First-principles data

PBEsol predicts that AgAlO2 in Pna21 (+1.5% uniaxial strain along [010], other dimensions held) has a median optical transition energy of 6.884 eV, an E$_{strain}$ of 1.432 meV per atom and a σ$_{uniaxial}$ (tensile > 0) of 2.613 GPa.
DD-RSH-CAM predicts that KBrI$_6$ in R-3m, No. 166 (remark: doubtful) has a median optical transition energy of 4.234 eV.